First-principles data

- ordered PdGe0.25Si0.75 (space group Pm): DFT-PBEsol shortest Ge–neighbor distance in the first coordination shell 2.500 Å, maximum first-shell bond length around germanium 2.815 Å
- TiS2 (space group P-3m1): DFT (LDA) density of states at the Fermi energy 0.207 states/eV per atom, average Fermi velocity 3.742 10⁵ m/s